First-principles data

compound & symmetry & system & theory & remark & result \\
\hline
the reaction SiI2OC(CH3)(CHC(CH3)(O))* → acac* + SiI2* on Ni/Si-terminated NiSi(111) & - & acac: acetylacetonate & harmonic transition-state theory on rev-vdW-DF2 & this method missed its lab check on barriers & log10 of the forward rate constant in s⁻¹ at 200 °C 5.5; log10 of the forward rate constant in s⁻¹ at 300 °C 6.9; log10 of the forward rate constant in s⁻¹ at 400 °C 8.0 \\
gaseous LuI & - & name: lutetium monoiodide & r2SCAN-D4//ωB97X-D3(BJ) & not checked against measurements & IP_vert 6.67 eV; adiabatic IP 6.68 eV \\
scission of chemisorbed RuCl(CO)₂ into adsorbed Ru(CO)₂ and adsorbed Cl on CsCl-type RuSi(110) with Ru/Si termination & - & - & harmonic transition-state theory on optB88-vdW//rev-vdW-DF2 & the same calculation in rev-vdW-DF2 missed its lab check on barriers; the saddle is mainly another motion than the bond's breaking & log10 of the forward rate constant in s⁻¹ at 200 °C 9.5; log10 of the forward rate constant in s⁻¹ at 300 °C 10.1; log10 of the forward rate constant in s⁻¹ at 400 °C 10.5; log10(k_rev/s⁻¹) at 300 °C, per site at unit coverages 12.3 \\
bcc Mo(100) slab with one Ti adsorbate atom per surface supercell & - & slab supercell with a 159 Å² surface area per side & r2SCAN & the bare face reconstructs in this cell & mean interatomic distance of bonded Mo–Ti pairs linking added atoms and substrate 2.67 Å \\
CO on Ru(0001) & - & - & detailed balance with unit sticking on optB88-vdW//rev-vdW-DF2 & the same calculation in rev-vdW-DF2 missed its lab check on binding energies & common logarithm of the desorption rate coefficient k_des in s⁻¹ at 200 °C -4.8; common logarithm of the desorption rate coefficient k_des in s⁻¹ at 300 °C -1.3; common logarithm of the desorption rate coefficient k_des in s⁻¹ at 400 °C 1.1 \\
clean NiAl(110) surface & - & C atom (bonded to 2 H, O and C; one of 4 alike) of intact adsorbed Si(OEt)4, 1.08 nm⁻² coverage & r2SCAN ΔSCF on r2SCAN+rVV10 geometries & not checked against measurements; partly dissociated, with a bond stretched by over 18% & initial-state part of the C 1s shift (relative to C bonded to 2 H, O and C in gaseous Si(OEt)4, after adding the adsorbate-free surface's work function) 1.32 eV \\
the gas-phase abstraction WH2Cp2 + H → WHCp2 + H2 & - & - & PW6B95-D3(BJ)//ωB97X-D3(BJ) & the same calculation in ωB97M-V missed its lab check on activation energies; strong spin-orbit coupling is left out & enthalpy of activation at 298 K (doublet pathway, from separated reactants) -53.2 kJ/mol \\
adsorbed layer of H atoms on Co/Si-terminated CoSi₂(110) & - & lateral cell area: 1.21 nm² & optB88-vdW//rev-vdW-DF2 & not checked against measurements & integral formation energy per adsorbate at 0.8 nm⁻², referred to gaseous H₂ -0.23 eV; integral formation energy per adsorbate at 4.9 nm⁻², referred to gaseous H₂ -0.28 eV; integral formation energy per adsorbate at 7.4 nm⁻², referred to gaseous H₂ -0.27 eV; integral formation energy per adsorbate at 9.9 nm⁻², referred to gaseous H₂ -0.28 eV; integral formation energy per adsorbate at 12.4 nm⁻², referred to gaseous H₂ -0.26 eV; integral formation energy per adsorbate at 14.8 nm⁻², referred to gaseous H₂ -0.23 eV \\
low quartz (silicon dioxide) & - & defect pair of a C atom occupying a Si lattice site and interstitial Cu, charge +2, spin 1/2, about C1 symmetry, nucleus: O with 2 Si at 1.67 to 1.68 Å and 1 Cu at 1.94 Å, 1.94 Å from the atom with the most spin & HSE06 & - & spin-up minus spin-down p occupation in the atom's PAW sphere 0.016 electrons \\
hcp calcium & - & - & r2SCAN + Boltzmann transport with electron-phonon scattering & this method missed its lab check on Hall coefficients for a constant mean free path; the functionals disagree on the Hall coefficient's sign & ordinary low-field Hall coefficient R_H for B ∥ a at 295 K (negative for electrons) -0.708 ×10⁻¹⁰ m³/C; low-field ordinary Hall coefficient R_H at 295 K for B ∥ c 0.045 ×10⁻¹⁰ m³/C; ordinary ⟨R_H⟩ (295 K, B → 0, orientation average) -0.457 ×10⁻¹⁰ m³/C; Hall mobility μ_H limited by electron-phonon scattering (T = 295 K, from orientationally averaged quantities) 5.7 cm² V⁻¹ s⁻¹ \\
amorphous indium gallium oxide with an atomic In:Ga ratio of 3:1 & - & In atom (neighbours O at 2.09, 2.13, 2.19, 2.28, 2.36 and 2.38 Å; nearest metal In at 3.10 Å; 4.92 Å from the defect) at an O vacancy (charge +1; the missing O was bonded to 1 In and 2 Ga; nearest metals Ga at 1.7 Å, In at 2.1 Å, Ga at 2.1 Å, Ga at 3.2 Å and In at 3.2 Å) & LAK on r2SCAN geometries & not checked against measurements; a learned potential made the glass; the isotropic part lacks core polarization; this form is never the stable one in HSE06 & A_iso(¹¹⁵In) 80.0 MHz; smallest-magnitude principal value of the ¹¹⁵In hyperfine tensor 77.0 MHz; ¹¹⁵In hyperfine interaction along the principal axis of second-strongest coupling 78.0 MHz; largest-magnitude principal value of the ¹¹⁵In hyperfine tensor 85.0 MHz \\
otherwise H-covered Si(001)-2×1 & - & reaction SnH4(g) → SnH3* + H* (dissociative adsorption) at the two atoms of one dimer (bare Ge and bare Ge), 2.36 nm² cell & transition-state theory on ωB97M-V//r2SCAN+rVV10 & r2SCAN+rVV10 missed its lab check on barriers & lg(r/s⁻¹) per free surface site, gas → TS, 1 Torr, 400 °C 4.2; lg(r/s⁻¹) per free surface site, gas → TS, 1 Torr, 600 °C 3.8; lg(r/s⁻¹) per free surface site, gas → TS, 1 Torr, 800 °C 3.7; lg(r/s⁻¹) per free surface site, gas → TS, 1 Torr, 1000 °C 3.6; log10 of the rate constant in s⁻¹ from the adsorbed state at 400 °C 10.6; log10 of the rate constant in s⁻¹ from the adsorbed state at 600 °C 10.9 \\
isolated neutral Rb–Sb atom pair & - & most stable electronic state found, E = 0 for the dissociated atoms & scalar-relativistic r2SCAN & not checked against measurements & interatomic potential energy U(r) at r = 0.7 Å 958.4 eV; interatomic potential energy U(r) at r = 0.8 Å 582.1 eV; interatomic potential energy U(r) at r = 0.9 Å 362.9 eV; interatomic potential energy U(r) at r = 1 Å 235.7 eV; interatomic potential energy U(r) at r = 1.1 Å 158.4 eV; interatomic potential energy U(r) at r = 1.2 Å 108.8 eV \\
a-InGaZnO₄ model prepared by cooling at 270 K/ps & - & O atom (bonded to 1 In, 1 Ga and 1 Zn; 2.74 Å from the defect) at an O vacancy holding one H (charge -1; as H on metal; the missing O was bonded to 2 In and 1 Ga; nearest metals In at 1.8 Å, Ga at 2.1 Å, In at 2.4 Å, In at 3.5 Å and Ga at 3.5 Å) & r2SCAN & such values missed their lab check; a learned potential made the glass; it may ionize in a larger cell; metals trap two of the electrons, and in HSE06 such forms are almost never as stable as charge +1 & ¹⁷O quadrupolar coupling constant C_Q 5.46 MHz; quadrupole asymmetry parameter η 0.40 \\
gas-phase DEA reaction CH₂CHO + e⁻ → CHCHO + H⁻ & - & parent molecule: vinoxy radical & ωB97M-V//ωB97X-D3(BJ) & not checked against measurements; a species has a lower, rearranged form & minimum energy thermochemically required for the reaction at 0 K 3.94 eV \\
C14 Laves phase Na2Ba & P63/mmc & r2SCAN structure & r2SCAN+SOC + Boltzmann transport with a constant mean free path & the same calculation in r2SCAN missed its lab check; a lower, magnetic state may exist & Hall carrier concentration n_H at 295 K (from the magnitude of the mean R_H) 0.549 ×10²² cm⁻³; Hall mobility per nm of mean free path at 295 K 2.95 cm² V⁻¹ s⁻¹ \\